At the B3LYP-D4/C-PCM level, the intermediate in the aqueous cleavage of the Ge-H bond of GeH(GeH3)2-H (a cluster model of germanium) by OH⁻ (1 further explicit water, etchant at 1 mol/L, direct path with no adduct; at this point: with the bond broken and a new group on the center) shows a Ge–H distance to the leaving group of 3.486 Å, a Ge–O bond distance (new bond) of 1.824 Å and a ∠(new bond, bond to LG) of 42 °. According to ωB97X-D3(BJ), gaseous GeH2(py)⁻ (doublet, anion of: dihydrido(pyridine)germanium) has a center–ligand internuclear distance R(Ge–H) of 1.609 Å, a Ge–N distance of 1.987 Å, a hydrogen–germanium–hydrogen angle of 93 ° and a H-Ge-N bond angle of 94 °. At the ωB97X-D3(BJ) level, gaseous GeH2Cl2 (name: dichlorogermane) shows a center–ligand internuclear distance R(Ge–H) of 1.524 Å, a center–ligand internuclear distance R(Ge–Cl) of 2.135 Å, a chlorine–germanium–chlorine angle of 108 °, a Cl-Ge-H bond angle of 108 ° and a hydrogen–germanium–hydrogen angle of 116 °. At the B3LYP-D4/C-PCM level, the transition state in the aqueous oxidation of the Ge-H bond of Ge(GeH3)3-H (a cluster model of germanium) by H2O2 (3 further explicit waters, etchant at 1 mol/L, one-step oxidation; at this point: Ge-O forms, H-O forms, Ge-H breaks, O-O breaks and 4 H transfers) shows a Ge–H distance to the leaving group of 1.665 Å, an unsigned wavenumber of the imaginary mode of 855 cm^-1, an incipient Ge–O bond length of 2.964 Å and an angle between the forming bond and the leaving-group bond of 9 °. At the B3LYP-D4/C-PCM level, the transition state in the aqueous oxidation of the Ge-H bond of GeH(GeH3)(OH)-H (a cluster model of germanium) by H2O2 (3 further explicit waters, etchant at 1 mol/L, one-step oxidation; at this point: Ge-O forms, H-O forms, Ge-H breaks, O-O breaks and 4 H transfers) shows a Ge–H distance to the leaving group of 1.668 Å, an unsigned wavenumber of the imaginary mode of 904 cm^-1, an incipient Ge–O bond length of 2.922 Å and an angle between the forming bond and the leaving-group bond of 13 °. According to ωB97X-D3(BJ), gaseous GeH(NH2)⁺ (doublet, cation of: amidohydridogermanium) has a center–ligand internuclear distance R(Ge–H) of 1.552 Å, a Ge–N distance of 1.740 Å and a H-Ge-N bond angle of 117 °. According to ωB97X-D3(BJ), the abstraction GeH4(g) + Cl(g) → GeH3(g) + HCl(g) has a Ge–H interatomic distance for the bond that reacts in the first reactant of 1.53 Å, a Mayer bond index for the Ge-H bond that reacts in the first reactant of 0.96 and a Hirshfeld atomic charge on germanium in reactant 1 of 0.24 e. According to ωB97X-D3(BJ), gaseous GeH2(iPr)⁻ (singlet, anion of: dihydrido(isopropyl)germanium) has a center–ligand internuclear distance R(Ge–H) of 1.615 Å, a center–ligand internuclear distance R(Ge–C) of 2.051 Å, a smallest ∠(C–Ge–H) of 95 °, a θ_max(C–Ge–H) of 96 ° and a hydrogen–germanium–hydrogen angle of 94 °. According to B3LYP-D4/C-PCM, the third transition state in the aqueous cleavage of the Ge-H bond of Ge(SiH3)F2-H (a cluster model of SiGe) by OH⁻ (3 further explicit waters, etchant at 1 mol/L, associative path; at this point: H transfer) has a Ge–H distance to the leaving group of 3.446 Å and an unsigned wavenumber of the imaginary mode of 751 cm^-1. At the ωB97X-D3(BJ) level, gaseous GeH2(tBu)⁺ (singlet, cation of: (tert-butyl)dihydridogermanium) shows a center–ligand internuclear distance R(Ge–H) of 1.525 Å, a center–ligand internuclear distance R(Ge–C) of 1.904 Å, a smallest ∠(C–Ge–H) of 120 °, a θ_max(C–Ge–H) of 121 ° and a hydrogen–germanium–hydrogen angle of 118 °. At the PBE0-D3(BJ) level, gaseous GeH3(NCO) shows a R(Ge-H), central atom-ligand of 1.525 Å, a R(Ge-N), central atom-ligand of 1.831 Å, a q_IAO of the central Ge of 0.69 e and a central-atom Ge charge from Bader charge analysis of 1.65 e. According to B3LYP-D4/C-PCM, the transition state in the aqueous cleavage of the Ge-H bond of GeH(GeH3)2-H (a cluster model of germanium) by water (2 further explicit waters, in pure water, direct path with no adduct; at this point: Ge-O forms, Ge-H breaks and H transfer) has a Ge–H distance to the leaving group of 1.633 Å, an unsigned wavenumber of the imaginary mode of 91 cm^-1, an incipient Ge–O bond length of 2.493 Å and an angle between the forming bond and the leaving-group bond of 176 °. At the ωB97X-D3(BJ) level, gaseous GeH2Et2⁺ (doublet, cation of: diethylgermane) shows a center–ligand internuclear distance R(Ge–H) of 1.528 Å, a shortest Ge–C bond length (central atom to ligand) of 1.926 Å, a longest center-to-ligand Ge–C distance of 2.265 Å, a carbon–germanium–carbon angle of 101 °, a smallest ∠(C–Ge–H) of 97 ° and a θ_max(C–Ge–H) of 119 °. According to B3LYP-D4/C-PCM, the first transition state in the aqueous cleavage of the Ge-H bond of Ge(GeH3)2(OH)-H (a cluster model of germanium) by OH⁻ (3 further explicit waters, etchant at 1 mol/L, associative path; at this point: Ge-O forms and H transfer) has a Ge–H distance to the leaving group of 1.539 Å, an unsigned wavenumber of the imaginary mode of 865 cm^-1, an incipient Ge–O bond length of 2.713 Å and an angle between the forming bond and the leaving-group bond of 77 °. According to B3LYP-D4/C-PCM, the second transition state in the aqueous oxidation of the Ge-H bond of GeH(SiH3)F-H (a cluster model of SiGe) by H2O2 (3 further explicit waters, etchant at 1 mol/L, multistep oxidation; at this point: H-O forms, Ge-H breaks and O-O breaks) has a Ge–H distance to the leaving group of 1.622 Å and an unsigned wavenumber of the imaginary mode of 748 cm^-1. According to B3LYP-D4/C-PCM, the first transition state in the aqueous oxidation of the Ge-H bond of Ge(OH)3-H by peracetic acid (3 further explicit waters, etchant at 1 mol/L, multistep oxidation; at this point: Ge-O forms and 2 H transfers) has a Ge–H distance to the leaving group of 1.529 Å, an unsigned wavenumber of the imaginary mode of 476 cm^-1, an incipient Ge–O bond length of 2.204 Å and an angle between the forming bond and the leaving-group bond of 76 °.